Within rev-vdW-DF2, solid Pb(C9H16NS2)2 (C9H16NS2 has SMILES CCN(C(=S)[S-])C1CCCCC1) (molecular crystal, space group P-1, Z = 2 in the primitive cell) is found to have an average length of the Pb–S bonds of 2.827 angstrom, a shortest S···H contact between neighbouring molecules of 2.73 angstrom, a nearest H–H distance between neighbouring molecules of 2.09 angstrom, a nearest S–S distance between neighbouring molecules of 3.67 angstrom and a shortest Pb···S contact between neighbouring molecules of 3.43 angstrom.